Calculated properties

r2SCAN meta-GGA gives F at a vacancy of Ru near Ru on Al's site in tetragonal Ru2Al3 (No. 139) (replacing one 2a Al atom) (remark: not checked against measurements) a formation energy relative to that of off-center F on Al's site, at the 2a Al site of -1.78 eV.